DFT results

crystal & space group & case & theory & remark & result \\
\hline
LiInF$_{3}$ & - & film, in (001) orientation,, approximately 13 Å thick, indexed in the ordered unit cell, with Ga on the outermost In sites & HSE06 hybrid DFT & - & calculated bandgap 0.00 eV \\
cubic BaNiSb & P2$_{1}$3 & - & r2SCAN meta-GGA & - & DOS within ~0.4 eV of E$_{F}$ 0.605 states/eV per atom \\
Ni2AuSn4 & R-3m & (10-11) surface, 3.6 Å film & GGA-PBEsol & - & work function Φ 4.26 eV \\
tetragonal RhNiCu$_{2}$(100) surface & I$\bar{4}$m2 & 7.3 Å thick film & GGA-PBEsol & - & average nearest-neighbor distance 2.472 Å; separation of the film's two opposite outermost atomic planes 5.465 Å; shortest interatomic distance 2.439 Å \\
tetragonal CaWO$_{4}$ (calcium tungsten oxide) & I4$_{1}$/a & Hf substituting for Ca (Hf$_{\mathrm{Ca}}$), 25% Hf doping & AM05 & doubtful: the moment doesn't fit the electron count, so bands are partly filled on this k-mesh & calculated widest band gap in the vicinity of the Fermi level 2.840 eV; calculated energy gap between occupied and unoccupied states 0.000 eV \\
monoclinic Ba$_{2}$CaTaO$_{6}$ & C2/m & - & r²SCAN+SOC & - & DOS within ~0.4 eV of E$_{F}$ 0.865 states/eV per atom \\
CaNiAsN & P4/nmm & - & GGA-PBEsol & - & volume per atom 14.5 Å^3/atom \\
tetragonal MgAg$_{2}$TiS$_{4}$(100) surface & I$\bar{4}$ & 11.3 Å thick film & HSE06 hybrid DFT & - & specific surface energy 0.44 J m⁻² \\
tetragonal Nb$_{5}$Mo$_{4}$Cu(101) surface & P4/mmm & 9.4 Å thick film & HSE12s & - & work function Φ 3.54 eV \\
tetragonal Sr$_{3}$Pt$_{4}$Zn$_{4}$ & I$\bar{4}$2m & neutral Pt interstitial (Pt$_{\mathrm{i}}$), 33-atom cell, chemical potentials of the pure elements & GGA-PBEsol & - & E$_{f}$ 0.03 eV \\
Hg2OS & I-42d & - & r2SCAN meta-GGA & - & volume per atom 21.6 Å^3/atom \\
monoclinic Cd$_{3}$ZnS$_{3}$Te(010) surface & Cm & 10.3 Å thick film & DFT-LDA & - & ionization potential (IP) 5.84 eV \\
tetragonal Sc$_{2}$RuBi(110) surface & P4/mmm & 4.6 Å thick film & EV93 & - & work function Φ 3.51 eV \\
tetragonal LaRhP & I4$_{1}$md & C substituting for P (C$_{\mathrm{P}}$), 1/10 substitution & r2SCAN meta-GGA & - & DOS within ~0.4 eV of E$_{F}$ 0.513 states/eV per atom \\
orthorhombic Mn$_{2}$Fe$_{3}$Al$_{3}$(010) surface & Immm & 7.9 Å thick film & HSE06 hybrid DFT & doubtful: it includes the strain energy of another functional's geometry & specific surface energy -0.29 J m⁻² \\
SrCa$_{2}$Zn$_{2}$ & - & film, in (100) orientation,, approximately 9 Å thick, indexed in the ordered unit cell, with Li on the outermost Ca sites & r2SCAN meta-GGA & - & DOS within ~0.2 eV of E$_{F}$ 0.677 states/eV per atom \\
4H-niobium(IV) selenide & - & Zn substituting for Nb (Zn$_{\mathrm{Nb}}$) (site 2 of 3), 1/12 substitution & DFT-LDA & - & DOS within ~0.4 eV of E$_{F}$ 0.768 states/eV per atom \\
MgTa2O6 & P42/mnm & Sb substituting for Ta, 1 in 8 & HSE06 hybrid DFT & - & ΔE$_{sub}$ 5.45 eV \\
tetragonal strontium molybdate(VI) & - & - & TASK & - & hole conductivity effective mass (directional harmonic mean) 2.929 m₀ \\
orthorhombic ordered Mg$_{0.4}$Cd$_{0.6}$Te & Imm2 & - & DFT-LDA & doubtful: it includes the strain energy of another functional's geometry & ΔE$_{f}$ -0.53 eV atom⁻¹ \\
monoclinic ZrSn$_{2}$PtSe$_{8}$ & C2 & 2D form, 1L nanosheet & BEEF-vdW & - & EA 5.28 eV \\
monoclinic MgCu$_{2}$SiSe$_{3}$Te(010) surface & Cm & 8.2 Å thick film & r2SCAN meta-GGA & - & specific surface energy 0.53 J m⁻² \\
tetragonal SrTa$_{2}$Nb$_{2}$O$_{6}$ & P4/mmm & neutral vacant O site (Va$_{\mathrm{O}}$) (3-fold site), 33-atom cell, chemical potentials of the pure elements & GGA-PBEsol & - & E$_{f}$ 6.12 eV \\
tetragonal LiAgBi$_{2}$ZrO$_{4}$Se$_{2}$ & I$\bar{4}$m2 & - & MACE-MPA-0 (machine-learned potential) & - & volume per atom 16.3 Å^3/atom \\
rhombohedral BaMoF$_{6}$(11$\bar{2}$0) surface & R$\bar{3}$m & 11.2 Å thick film & r2SCAN meta-GGA & - & EA 5.42 eV \\
tetragonal ordered Hf$_{0.5}$Zr$_{0.5}$Ga(110) surface & I4$_{1}$md & 5.4 Å thick film & HSE06 hybrid DFT & - & calculated bandgap 0.00 eV \\
trigonal Ba$_{2}$SrFe$_{3}$O$_{9}$ & P$\bar{3}$m1 & - & HSE06 hybrid DFT & - & ΔE$_{f}$ -1.99 eV atom⁻¹ \\
trigonal WAlC$_{2}$ & P3m1 & - & r2SCAN meta-GGA & - & lattice constant a 3.310 Å; unit cell dimension c 5.322 Å \\
trigonal CaYNi$_{2}$As$_{2}$ & P$\bar{3}$m1 & Zr substituting for Ca (Zr$_{\mathrm{Ca}}$), 1/4 substitution & r2SCAN meta-GGA & - & ΔE$_{sub}$ 0.31 eV \\
BaPt2Ga2 & I4/mmm & - & vdW-DF & - & DOS within ~0.4 eV of E$_{F}$ 0.522 states/eV per atom \\
orthorhombic Hf$_{3}$TiIn(001) surface & Cmcm & 6.5 Å thick film & r2SCAN meta-GGA & - & work function Φ 3.93 eV \\
AgAt & F-43m & (110) surface, 9.4 Å film & WC & doubtful: it includes the strain energy of another functional's geometry & specific surface energy 0.11 J m⁻² \\